Formula & Space group & Theory & Shear modulus [GPa] & Young's modulus [GPa] \\
\hline
Hf$_{2}$NSc & P3m1, no. 156 & r2SCAN meta-GGA & 80 & 200 \\
Nd$_{2}$Ni$_{12}$P$_{7}$ & P$\bar{6}$, no. 174 & r2SCAN meta-GGA & 78 & 204 \\
Ag$_{2}$Al$_{2}$CuO$_{12}$V$_{3}$ & C2/c, no. 15 & r2SCAN+rVV10 & 39 & 105 \\
Ge$_{3}$Ir$_{4}$Sb$_{6}$Se$_{3}$ & R$\bar{3}$, no. 148 & r2SCAN+rVV10 & 61 & 154 \\
C$_{3}$SnTi$_{4}$ & P6$_{3}$/mmc, no. 194 & r2SCAN meta-GGA & 138 & 331 \\
Al$_{4}$MgPt$_{3}$ & R$\bar{3}$m, no. 166 & r2SCAN meta-GGA & 48 & 129 \\
MnCo4Ge6 & I-42m & r2SCAN meta-GGA & 72 & 187 \\
Be$_{3}$HgTe$_{4}$ & P6$_{3}$mc, no. 186 & r2SCAN+rVV10 & 31 & 77 \\
Al$_{3}$InSe$_{8}$Zn$_{2}$ & P$\bar{4}$, no. 81 & r2SCAN+rVV10 & 26 & 64 \\
half-Heusler AsHfIr & F$\bar{4}$3m, no. 216 & r2SCAN meta-GGA & 66.4 & 177 \\
B$_{2}$FeO$_{6}$Sn & R$\bar{3}$, no. 148 & r2SCAN meta-GGA & 69 & 181 \\
Ba$_{2}$Te$_{3}$Tl$_{2}$ & I2$_{1}$3, no. 199 & r2SCAN+rVV10 & 8 & 22 \\
BiSbSnZn & R3m, no. 160 & r2SCAN+rVV10 & 18 & 48 \\
Li6Cd2ZnSi3Se12 & Pc & r2SCAN+rVV10 & 16 & 42 \\
O$_{5}$TiW & P4/n, no. 85 & r2SCAN+U+rVV10 & 45 & 101 \\
La2AlRhO6 & P21/m & r2SCAN meta-GGA & 82 & 215 \\